Task: estimate the GGA-PBEsol result for CrNbO4 (space group I-4m2).
Answer: DOS near EF (about ±0.2 eV) 0.144 states/eV per atom and spin polarization around the Fermi energy 70.22 %